Task: estimate the DFT (PBEsol) result for Mg3HgSe4 (space group P-43m).
Answer: static dielectric constant ε_0 9.8

Task: estimate the DFT (LDA) result for the (010) surface of Ni3Pd (space group C2/m) (7.7 Å thick).
Answer: WF 4.60 eV